DFT results

orthorhombic Y₄AgInO (space group Cmcm) by r2SCAN -> wavelength of the dip in reflectivity 390 nm, minimum reflectance of the dip 36 %
Zr5Ir6In (space group Immm) by r2SCAN -> wavelength of the dip in reflectivity 460 nm, minimum reflectance of the dip 47 %